Calculated properties

1. tungsten titanium molybdenum telluride (WTiMo2Te8) (space group Pmm2), at a pressure of 1 GPa: r2SCAN+rVV10 wavenumber of the lowest-lying optical phonon at the Brillouin zone centre (negative if imaginary) 26.65 cm-1
2. As2CdCuP2Sr4 (space group Pm): SevenNet-l3i5 (machine-learned potential) wavenumber of the lowest-lying optical phonon at the Brillouin zone centre (negative if imaginary) 44.32 cm-1
3. L12 Al3Zr: DFT (r2SCAN) wavenumber of the lowest-lying optical phonon at the Brillouin zone centre (negative if imaginary) 219.2 cm-1
4. Mo2Ru2CoIrSi6 (space group Fmm2), +1.2% shear strain between [010] and [001]: DFT (r2SCAN) wavenumber of the lowest-lying optical phonon at the Brillouin zone centre (negative if imaginary) 120.5 cm-1
5. beta-V2O5 (space group P21/m), +2.4% uniaxial strain along [100], other dimensions held: rVV10 wavenumber of the lowest-lying optical phonon at the Brillouin zone centre (negative if imaginary) 79.46 cm-1
6. iron nickel phosphide (FeNiP) (space group P-62m), +3.6% shear, axes [11-20] and [0001]: DFT (r2SCAN) wavenumber of the lowest-lying optical phonon at the Brillouin zone centre (negative if imaginary) 120.0 cm-1
7. ordered BaSe0.25Te0.75 (space group Cmmm), biaxially strained by -1.6% in the (001) plane: DFT (r2SCAN) wavenumber of the lowest-lying optical phonon at the Brillouin zone centre (negative if imaginary) 41.99 cm-1, relative permittivity εr (electronic contribution, averaged over directions) 5.265, long-wavelength index of refraction (isotropic average) 2.295
8. FO4Rb3S (space group P-43m): DFT (r2SCAN) wavenumber of the lowest-lying optical phonon at the Brillouin zone centre (negative if imaginary) -25.27 cm-1
9. cobalt magnesium antimonide (CoMgSb) (space group F-43m): MACE-MPA-0 (machine-learned potential) wavenumber of the lowest-lying optical phonon at the Brillouin zone centre (negative if imaginary) 157.3 cm-1
10. hafnium zirconium tin sulfide (HfZrSnS6) (space group R3), cell parameters taken from HfTiSnS6: rVV10 wavenumber of the lowest-lying optical phonon at the Brillouin zone centre (negative if imaginary) 42.45 cm-1
11. W-Rh-Ni compound W6RhNi (space group Pm-3): DFT (PBEsol) wavenumber of the lowest-lying optical phonon at the Brillouin zone centre (negative if imaginary) 68.01 cm-1
12. ordered GaSbTe2.5Se0.5 (space group Cm): r2SCAN+D3(BJ) wavenumber of the lowest-lying optical phonon at the Brillouin zone centre (negative if imaginary) 15.93 cm-1
13. yttrium vanadium sulfide (YVS4) (space group P-1), at a pressure of 1 GPa: HSE06+D3 wavenumber of the lowest-lying optical phonon at the Brillouin zone centre (negative if imaginary) 81.33 cm-1
14. H (space group Pa-3), at a pressure of 4 GPa: r2SCAN+D3(BJ) wavenumber of the lowest-lying optical phonon at the Brillouin zone centre (negative if imaginary) 156.6 cm-1
15. RbBa2TlI6 (space group R3): DFT (r2SCAN) wavenumber of the lowest-lying optical phonon at the Brillouin zone centre (negative if imaginary) 22.99 cm-1, relative permittivity εr (electronic contribution, averaged over directions) 3.157, long-wavelength index of refraction (isotropic average) 1.777, refractive index difference ne − no -0.019
16. ordered Mg0.2Zn0.8S0.8Se0.2 (space group R3m): PET-OMAD-S (machine-learned potential) wavenumber of the lowest-lying optical phonon at the Brillouin zone centre (negative if imaginary) 40.57 cm-1, lattice thermal conductivity at 300 K, averaged over x, y and z 12.69 W/m·K, lattice thermal conductivity κ⊥ (normal to c) at 300 K 14.41 W/m·K, lattice thermal conductivity in the c direction at 300 K 9.239 W/m·K, average κL at 300 K (isotopically pure) 13.52 W/m·K
17. calcium molybdenum selenide (CaMoSe4) (space group I4_1/a): PET-OMat-S (machine-learned potential) wavenumber of the lowest-lying optical phonon at the Brillouin zone centre (negative if imaginary) 24.41 cm-1
18. BaCu2S3SeTi (space group P1): PET-MAD-S 1.6 (machine-learned potential) wavenumber of the lowest-lying optical phonon at the Brillouin zone centre (negative if imaginary) 54.82 cm-1
19. zirconium oxide (ZrO2) (space group C2/m), cell parameters taken from TiO2: DFT (r2SCAN) wavenumber of the lowest-lying optical phonon at the Brillouin zone centre (negative if imaginary) -264.1 cm-1, relative permittivity εr (electronic contribution, averaged over directions) 4.213, long-wavelength index of refraction (isotropic average) 2.053 [experimental value: unstrained ZrO2 (phase not stated): electronic permittivity = 4.8 (from refractive index squared), refractive index = 2.19 (average index)]
20. sodium gallium arsenide (NaGaAs) (space group C2/m), +2.25% shear, axes [001] and [010]: DFT (r2SCAN) wavenumber of the lowest-lying optical phonon at the Brillouin zone centre (negative if imaginary) 84.61 cm-1
21. ordered Sn0.5Ge0.5O2 (space group Pmmm), uniaxially strained by +4.5% along [100], zero transverse strain: rigid-ion Morse (force field) wavenumber of the lowest-lying optical phonon at the Brillouin zone centre (negative if imaginary) -79.07 cm-1
22. Ti-Nb-Ga-Al compound TiNbGaAl (space group Pmmm), +2% biaxial strain in (100), no Poisson relaxation: PET-OMat-S (machine-learned potential) wavenumber of the lowest-lying optical phonon at the Brillouin zone centre (negative if imaginary) 149.5 cm-1
23. CaAuAs (space group P-6m2), +3% uniaxial strain along [1-100]: PET-MAD-S 1.6 (machine-learned potential) wavenumber of the lowest-lying optical phonon at the Brillouin zone centre (negative if imaginary) 49.07 cm-1
24. AgClSSr (space group P4/nmm), +1.2% [001] uniaxial strain: DFT (r2SCAN) wavenumber of the lowest-lying optical phonon at the Brillouin zone centre (negative if imaginary) 39.37 cm-1, relative permittivity εr (electronic contribution, averaged over directions) 5.063, long-wavelength index of refraction (isotropic average) 2.250